| compound | symmetry | functional | result |
|---|---|---|---|
| YRhZnGe2 | I-4m2 | r2SCAN meta-GGA | per-atom electron population of the occupied Ge(4s) states 1.4; normalized first moment of the occupied Ge 4s projected density of states about E_F -9.44 eV; per-atom electron population of the occupied Ge(4p) states 3.2; normalized first moment of the occupied Ge 4p projected density of states about E_F -3.55 eV |
| Au2S | No. 129 | r2SCAN+rVV10 | per-atom electron population of the occupied Au(5d) states 9.6; normalized first moment of the occupied Au 5d projected density of states about E_F -4.05 eV; per-atom electron population of the occupied S(3p) states 4.6; normalized first moment of the occupied S 3p projected density of states about E_F -4.64 eV |
| La2IrCuSn4 | No. 38 | r2SCAN meta-GGA | per-atom electron population of the occupied Cu(3d) states 9.7; normalized first moment of the occupied Cu 3d projected density of states about E_F -3.43 eV; per-atom electron population of the occupied Sn(5s) states 1.4; normalized first moment of the occupied Sn 5s projected density of states about E_F -7.78 eV; per-atom electron population of the occupied Sn(5p) states 2.8; normalized first moment of the occupied Sn 5p projected density of states about E_F -2.96 eV |
| Ba3Ga5 | No. 194 | r2SCAN meta-GGA | per-atom electron population of the occupied Ba(5p) states 5.9; normalized first moment of the occupied Ba 5p projected density of states about E_F -14.37 eV; per-atom electron population of the occupied Ga(4s) states 1.2; normalized first moment of the occupied Ga 4s projected density of states about E_F -6.19 eV; per-atom electron population of the occupied Ga(4p) states 2.6; normalized first moment of the occupied Ga 4p projected density of states about E_F -2.65 eV |